Computed values

the transition state of the gas-phase silylation Rh(EtCp)(chd) + SiH4 → Rh(SiH3)(chd) + EtCpH (singlet path, step 1 of 2; EtCpH: 1-ethylcyclopentadiene, chd: 1,3-cyclohexadiene) was studied in ωB97X-D3(BJ), where its Rh-C distance (bond that the reaction breaks) equals 2.14 Å, its Rh-C Mayer bond order (bond that the reaction breaks) equals 0.83, its H-Si distance (bond that the reaction breaks) equals 1.60 Å, its H-Si Mayer bond order (bond that the reaction breaks) equals 0.67, its Rh-Si distance (bond that the reaction forms) equals 2.41 Å and its Rh-Si Mayer bond order (bond that the reaction forms) equals 0.46.